Crystal  Theory  Remark  Valence band offset of the bottom layer with respect to the top layer [eV]
bilayer with GaGeTe on top of BiI3  r2SCAN+rVV10 with HSE06 band edges  this method failed a lab check: barrier for holes  -1.491
bilayer with MgAl2S4 on top of HfNBr  r2SCAN+rVV10 with HSE06 band edges  this method failed a lab check: barrier for holes  -1.052
bilayer with PtSTe on top of MoSSe  r2SCAN+rVV10 with HSE06 band edges  this method failed a lab check: barrier for holes  -0.577
bilayer with ZnPS3 on top of arsenene  r2SCAN+rVV10 with HSE06 band edges  this method failed a lab check: barrier for holes  1.148
bilayer with PtTeS on top of Mo0.75W0.25Se2  r2SCAN+rVV10 with HSE06 band edges  this method failed a lab check: barrier for holes  0.812
bilayer with Mo0.25W0.75S2 on top of WS2  r2SCAN+rVV10 with HSE06 band edges  this method failed a lab check: barrier for holes  0.104
bilayer with HfS2 on top of MoTe2  r2SCAN+rVV10 with HSE06 band edges  this method failed a lab check: barrier for holes  1.684
bilayer with WSe2 on top of CdI2  r2SCAN+rVV10 with HSE06 band edges  this method failed a lab check: barrier for holes  -1.434